First-principles data

- amorphous InGaZnO4 of low density (4.75 g/cm³), O atom (bonded to 2 In and 1 Ga; 3.16 Å from the defect) at an O vacancy (charge 0; the missing O was bonded to 1 In, 1 Ga and 1 Zn; nearest metals Ga at 1.5 Å, In at 1.9 Å, Zn at 2.2 Å, Ga at 3.3 Å and Ga at 3.4 Å): LAK on r2SCAN geometries (remark: such values missed their lab check; a learned potential made the glass; the sign means little, as η is near 1) C_Q(¹⁷O) -2.72 MHz